r2SCAN+rVV10 run on isolated Au adatom at a close-packed step edge of V(110) (remark: this method missed its lab check on barriers) finished: diffusion barrier for hopping along the lower step edge = 0.292 eV, activation energy for hopping down over the step edge, starting at the upper edge = 0.846 eV, Ea for step descent by exchange (initial state at the upper step edge) = 0.271 eV
r2SCAN+rVV10 run on bare Si₀.₅Ge₀.₅(100) with buckled dimers (p(2×2)), etch step (*Ge)2(*SiCl)GeCl → the surface without it + GeCl2(g) (GeCl2 leaving, with its neighbour's Cl; once the site has reacted with 1 Cl2), 1.22 nm² cell (remark: for the first to leave a perfect terrace; its k-points omit Γ, so the gap may be too wide; one random arrangement of the alloy) finished: E_HOMO of the reacted slab (E_vac = 0, any gas product removed) = -5.02 eV, slab LUMO energy vs. vacuum after reaction, with any gas-phase product removed = -4.60 eV
ωB97M-V with measured sublimation enthalpies and rev-vdW-DF2's formation energy of the solid run on reaction TiCpCl3(g) + 7/2 SiHCl3(g) + 6 H2(g) → TiSi2(s) + 3/2 SiCl2(g) + 5/2 C2H4(g) + 21/2 HCl(g) (remark: this method missed its lab check) finished: reaction enthalpy at 298 K = 10.21 eV
HSE06 on r2SCAN geometries run on amorphous Ga-Zn mixed oxide with a molar Ga-to-Zn ratio of 5:1, O atom (bonded to 3 Ga at 1.82 to 1.93 Å) (the lower in coupling of 2 such), defect-free, quenched sample 3 (remark: such values missed their lab check; a learned potential made the glass; the sign means little, as η is near 1) finished: ¹⁷O quadrupolar coupling constant C_Q = 4.58 MHz
RPBE on r2SCAN geometries run on an extra In atom in amorphous Ti35Al15N50, relaxed from the largest voids, mean over sites (remark: the same calculation in r2SCAN missed its lab check; a learned potential made the glass; other atoms move most in some hops; single hops understate the barrier to diffusion) finished: lowest single-hop migration barrier = 1.31 eV, dissolution energy at the saddle point of the lowest-barrier hop, relative to bulk In = 3.84 eV
HISS run on interstitial H near the interface of SiO2 on 4H-SiC(1-100), 1.8 Å into the amorphous SiO2 from interface 2, bonded to 1 O at charge +1, bonded to 1 C at charge -1 (remark: one site in one model; the H stays a proton, with its electrons on the stack's own atoms; the same calculation in HSE06 missed its lab check) finished: Fermi level above the 4H-SiC VBM at which charge states +1 and 0 have equal formation energy = 1.12 eV
HISS run on a Ga vacancy near the interface of pseudomorphic In0.5Ga0.5As on InP(001), 5.2 Å into the In0.5Ga0.5As from interface 1, at a site bonded to 4 As (remark: one site in one model; the defect moves or rebonds away from this site; not converged with the cell's size; the same calculation in HSE06 missed its lab check) finished: defect transition level (+3/+1) above EV of In₀.₅Ga₀.₅As = 0.01 eV, defect transition level (+1/-3) above EV of In₀.₅Ga₀.₅As = 0.71 eV
DFT-r2SCAN run on Ca-Zr co-doped wurtzite AlN with 8.33% Ca and 8.33% Zr on the cation sites, (0001) film at -2% biaxial strain, one quasi-random Al40Ca4Zr4N48 cell, uniform polarization reversal through the layered hexagonal structure (remark: the same calculation in r2SCAN+rVV10 missed its lab check; real films switch at far lower fields) finished: intrinsic coercive field for forward switching, from the steepest slope of the energy path = 41.1 MV/cm, intrinsic Ec from the steepest slope of the path (backward) = 39.2 MV/cm